With PBE+SOC, we obtain for orthorhombic PtPdGeSi [Pmc2_1] (+1.6% axial strain in the [001] direction) a computed band-gap energy of 0.00 eV.
Calculations on orthorhombic PbCd4Se5 [Imm2] (+1.5% (010) biaxial strain) with DFT (PBE) yield a hole effective mass (harmonic mean over directions) of 2.034 m_e, a strain energy per atom of 1.923 meV per atom and a half-trace of the in-plane stress tensor (compression negative) of 0.743 GPa.
Calculations on cubic tantalum monocarbide (TaC) [Fm-3m] (at the lattice parameters of VC) with DFT (PBEsol) yield a DOS within ~0.2 eV of EF of 0.252 states/eV per atom and a ⟨vF⟩ of 11.00 10⁵ m/s.
With GFN1-xTB (tight binding), we obtain for rhombohedral AuCu5Cl6 [R3] a mean atomic volume of 21.9 Å³/atom.